First-principles data

We ran r2SCAN on ScMn6Ge4Sb2 in P6/mmm and found that its density is 7.21 g/cc, its E_compound − E_competing phases is 157 meV/atom, its cohesive energy of the solid is 3.56 eV per atom and its density of states at the Fermi level is 0.58 per eV per atom.

We ran r2SCAN on ReW2BC in Cmcm, orthorhombic and found that its density is 16.70 g/cc, its E_compound − E_competing phases is 161 meV/atom, its cohesive energy of the solid is 7.54 eV per atom and its density of states at the Fermi level is 0.36 per eV per atom.

We ran r2SCAN on Ru3LaSi2 in Imma, orthorhombic and found that its density is 8.35 g/cc, its cohesive energy of the solid is 6.04 eV per atom and its density of states at the Fermi level is 0.74 per eV per atom.

Measurements on NaMnO2 (β, Pmmn) find a density of 4.2 g/cm³. We ran r2SCAN on NaMnO2 in I-42d and found that its density is 3.82 g/cc and its cohesive energy of the solid is 4.38 eV per atom.

We ran r2SCAN on SnRh3 in I4/mmm, tetragonal and found that its density is 11.73 g/cc, its E_compound − E_competing phases is 12 meV/atom, its cohesive energy of the solid is 5.16 eV per atom and its density of states at the Fermi level is 0.89 per eV per atom.

We ran r2SCAN on PbLi2GeO4 in I-42m, tetragonal and found that its density is 6.14 g/cc, its E_compound − E_competing phases is 35 meV/atom and its cohesive energy of the solid is 4.53 eV per atom.

We ran r2SCAN+U on V7O8 in Amm2, orthorhombic and found that its density is 5.17 g/cc.

When NiCo4VHf2B2 in P4/mbm, tetragonal is calculated with r2SCAN, the density is 10.42 g/cc, the cohesive energy of the solid is 5.77 eV per atom and the density of states at the Fermi level is 0.594 per eV per atom.